Computed values

Q: What does r2SCAN give for rhombohedral LaTaAs2 (space group R-3m, no. 166) (on the lattice of LaHfAs2)?
A: The basal-plane resistivity scaling figure of merit (ρ0λ) is 22.21 10⁻¹⁶ Ω m² and the ρλ product along [001] is 33.94 10⁻¹⁶ Ω m².

Task: estimate the SOGGA result for hexagonal Li3Ru (space group P63/mmc, no. 194).
Answer: cell volume per atom 13.1 A^3/atom